Q: What does r2SCAN meta-GGA give for Ta5NiSi2 (I4/mcm)?
A: The density is 13.54 g/cm³, the cohesive energy is 7.22 eV/atom and the states at Fermi level is 0.40 per eV per atom.

Q: What does r2SCAN meta-GGA give for KNp2O7 (Cmcm, no. 63)?
A: The density is 7.07 g/cm³, the energy above competing phases is 139 meV/atom and the cohesive energy is 5.58 eV/atom.